Computed values

* Mn2IrRh2PtAl2 in P-4m2, P-4m2 order with 67% unlike pairs: SevenNet-l3i5 (machine-learned potential) relative energy vs. the P-4m2 ordering with 100% heteroatomic pairs 6.695 meV/atom
* AlCo2Rh2Ti2Zn in P-4m2, no. 115, 33% unlike-species pairs, P-4m2 ordering: MS-B86bl (remark: doubtful: it includes the strain energy of another functional's geometry) relative energy vs. the P-4m2 ordering with 100% heteroatomic pairs 64.89 meV/atom